gaseous Si(CH2tBu)Cl3, name: trichloro(neopentyl)silane by r2SCAN-D4//ωB97X-D3(BJ) (remark: this method's mean absolute error is over its lab check's limit) → adiabatic electron affinity Eea 0.48 eV
gaseous GaMe(AsH3), name: (arsine)(methyl)gallium by CCSD(T)//ωB97X-D3(BJ) (remark: not checked against measurements; more diffuse functions might bind the anion more; the ion is at best metastable) → adiabatic electron affinity Eea 0.01 eV, vertical detachment energy of the anion 0.18 eV
gaseous TeS, name: tellurium monosulfide by r2SCAN-D4//ωB97X-D3(BJ) (remark: this method's mean absolute error is over its lab check's limit) → adiabatic electron affinity Eea 1.91 eV
gaseous GeH3(OiPr), name: isopropoxygermane by r2SCAN-D4//ωB97X-D3(BJ) (remark: not checked against measurements; the ion is at best metastable) → adiabatic electron affinity Eea -0.43 eV, vertical detachment energy of the anion 1.31 eV
gaseous Si(nPr)Cl2, name: dichloro(propyl)silicon by ωB97M-V//ωB97X-D3(BJ) → adiabatic electron affinity Eea 2.31 eV
gaseous Fe(C6H6), name: (benzene)iron by CCSD(T)//ωB97X-D3(BJ) (remark: not checked against measurements; a ground state's spin is unsure) → adiabatic electron affinity Eea 0.50 eV, vertical detachment energy of the anion 0.56 eV
gaseous Ir(C5Me5)(CO)2, name: dicarbonyl(pentamethylcyclopentadienyl)iridium by PBE0-D3(BJ)//ωB97X-D3(BJ) (remark: not checked against measurements; the ion is at best metastable; a dipole-bound anion wouldn't show in this basis) → adiabatic electron affinity Eea 0.06 eV
gaseous GeF3(SMe2), name: (dimethyl sulfide)trifluorogermanium by ωB97M-V//ωB97X-D3(BJ) (remark: not checked against measurements) → adiabatic electron affinity (AEA) with the anion as a loose complex of fragments 3.55 eV
gaseous NO, name: nitric oxide by r2SCAN-D4//ωB97X-D3(BJ) (remark: this method's mean absolute error is over its lab check's limit) → adiabatic electron affinity Eea 0.30 eV
gaseous RhCp(thf), name: (cyclopentadienyl)(tetrahydrofuran)rhodium by r2SCAN-D4//ωB97X-D3(BJ) (remark: not checked against measurements; a ground state's spin is unsure) → adiabatic electron affinity (AEA) with the anion as a loose complex of fragments 0.17 eV, anion vertical detachment energy (anion consists of loosely bound fragments) 1.05 eV
gaseous NHEt, name: ethylaminyl radical by r2SCAN-D4//ωB97X-D3(BJ) (remark: this method's mean absolute error is over its lab check's limit) → adiabatic electron affinity Eea 0.41 eV
gaseous FSO3H, name: fluorosulfonic acid by CCSD(T)//ωB97X-D3(BJ) (remark: not checked against measurements) → adiabatic electron affinity (AEA) with the anion as a loose complex of fragments 2.18 eV, anion vertical detachment energy (anion consists of loosely bound fragments) 4.25 eV
gaseous SiMe3(NCO), name: (isocyanato)trimethylsilane by r2SCAN-D4//ωB97X-D3(BJ) (remark: not checked against measurements; the ion is at best metastable; a dipole-bound anion wouldn't show in this basis) → adiabatic electron affinity Eea -0.54 eV
gaseous CH3OCH2C(CH3)OC(O)CH3 by ωB97M-V//ωB97X-D3(BJ) (remark: not checked against measurements) → adiabatic electron affinity (AEA) with the anion as a loose complex of fragments 1.30 eV
gaseous CF3CH2OH, name: 2,2,2-trifluoroethanol by B2GP-PLYP-D3(BJ)//ωB97X-D3(BJ) (remark: not checked against measurements; the ion is at best metastable) → adiabatic electron affinity (AEA) with the anion as a loose complex of fragments -0.17 eV, anion vertical detachment energy (anion consists of loosely bound fragments) 4.94 eV
gaseous C2F6, name: hexafluoroethane by B2GP-PLYP-D3(BJ)//ωB97X-D3(BJ) (remark: not checked against measurements; the ion is at best metastable) → EA (adiabatic, highly elongated anion geometry) -0.91 eV, anion VDE (highly stretched anion) 2.70 eV
gaseous Te2, name: ditellurium by CCSD(T)//ωB97X-D3(BJ) → adiabatic electron affinity Eea 2.16 eV
gaseous ZrF4(OMe2), name: (dimethyl ether)tetrafluorozirconium by ωB97M-V//ωB97X-D3(BJ) (remark: not checked against measurements; the ion is at best metastable; a dipole-bound anion wouldn't show in this basis) → adiabatic electron affinity Eea -0.08 eV
gaseous In(NHMe), name: (methylamido)indium by B2GP-PLYP-D3(BJ)//ωB97X-D3(BJ) (remark: not checked against measurements; more diffuse functions might bind the anion more) → adiabatic electron affinity Eea 0.05 eV, vertical detachment energy of the anion 0.04 eV
gaseous Nb(NH2)3, name: triamidoniobium by PBE0-D3(BJ)//ωB97X-D3(BJ) (remark: not checked against measurements; a ground state's spin is unsure) → adiabatic electron affinity Eea 0.17 eV, vertical detachment energy of the anion 0.83 eV
gaseous C5Me5, name: pentamethylcyclopentadienyl radical by r2SCAN-D4//ωB97X-D3(BJ) (remark: this method's mean absolute error is over its lab check's limit) → adiabatic electron affinity Eea 1.16 eV
gaseous SF6, name: sulfur hexafluoride by PBE0-D3(BJ)//ωB97X-D3(BJ) (remark: this method's mean absolute error is over its lab check's limit) → adiabatic electron affinity Eea 1.47 eV
gaseous TiF2Cl, name: chlorodifluorotitanium by PBE0-D3(BJ)//ωB97X-D3(BJ) (remark: not checked against measurements; a ground state's spin is unsure) → adiabatic electron affinity Eea 1.41 eV, vertical detachment energy of the anion 1.91 eV
gaseous SiMeCl3, name: trichloro(methyl)silane by B2GP-PLYP-D3(BJ)//ωB97X-D3(BJ) → adiabatic electron affinity Eea 0.22 eV
gaseous TiCp(OMe)2, name: (cyclopentadienyl)dimethoxotitanium by r2SCAN-D4//ωB97X-D3(BJ) (remark: not checked against measurements; a ground state's spin is unsure; more diffuse functions might bind the anion more; the ion is at best metastable) → adiabatic electron affinity Eea -0.10 eV, vertical detachment energy of the anion 0.00 eV
gaseous InMe(NH2), name: amido(methyl)indium by PBE0-D3(BJ)//ωB97X-D3(BJ) (remark: not checked against measurements; a structure keeps a stray imaginary mode) → adiabatic electron affinity Eea 1.39 eV, vertical detachment energy of the anion 1.61 eV
gaseous BiPh3, name: triphenylbismuth by PBE0-D3(BJ)//ωB97X-D3(BJ) (remark: not checked against measurements; the ion is at best metastable) → adiabatic electron affinity Eea 0.05 eV, vertical detachment energy of the anion 0.78 eV
gaseous dmamp, name: 1-dimethylamino-2-methyl-2-propoxyl radical by ωB97M-V//ωB97X-D3(BJ) → adiabatic electron affinity Eea 1.93 eV
gaseous BH(NH3), name: amminehydridoboron by ωB97M-V//ωB97X-D3(BJ) (remark: not checked against measurements; a ground state's spin is unsure; the ion is at best metastable; a dipole-bound anion wouldn't show in this basis) → adiabatic electron affinity (AEA) with the anion as a loose complex of fragments -0.23 eV
gaseous SnMe3F, name: fluorotrimethyltin by r2SCAN-D4//ωB97X-D3(BJ) (remark: not checked against measurements; the ion is at best metastable; a dipole-bound anion wouldn't show in this basis) → adiabatic electron affinity Eea -0.08 eV
gaseous VCl2(OEt), name: dichloro(ethoxo)vanadium by ωB97M-V//ωB97X-D3(BJ) (remark: not checked against measurements) → adiabatic electron affinity Eea 2.14 eV
gaseous SeH(iPr), name: hydrido(isopropyl)selenium by B2GP-PLYP-D3(BJ)//ωB97X-D3(BJ) (remark: not checked against measurements; the ion is at best metastable) → adiabatic electron affinity (AEA) with the anion as a loose complex of fragments -0.27 eV